Calculated properties

formula  symmetry  method  remark  result
monoclinic La2Ti2O7  -  DFT-r2SCAN  without LO-TO splitting  top optical phonon 795 cm⁻¹
YMg5Pd  Cmcm  DFT-r2SCAN  -  volume 22.1 Å³ per atom